First-principles data

Sr₃SSe₂ (space group #71) was studied in WC (remark: doubtful), where its mean electron mass equals 0.38 electron masses.

Within r²SCAN, TiMo₂S₅Se (space group #8) (remark: doubtful: it includes the strain energy of another functional's geometry) is found to have an energy of formation of -1.0 eV per atom.

Within optB88-vdW, a Nᵢ[0] center in Ta₈W (space group #139) (27-atom cell, W-rich) (remark: doubtful: it includes the strain energy of another functional's geometry) is found to have a defect formation energy of -3.0 eV.

Within GGA-PBEsol, CaRhF₆ (space group #148) is found to have a density of states within about 0.4 eV of the Fermi level of 0.629 states/eV per atom, a spin polarisation near the Fermi level of -61.27 % and a largest spin moment on one atom of 0.587 μB.